First-principles data

Task: estimate the r²SCAN result for Pd on the B site in cubic boron nitride.
Answer: Bader charge of the Pd atom in charge state +2 1.02 e, Bader charge of the Pd atom in charge state 0 0.82 e, Bader charge of the Pd atom in charge state -1 0.64 e, Bader charge of the Pd atom in charge state -2 0.40 e and Bader charge of the Pd atom in charge state -3 0.14 e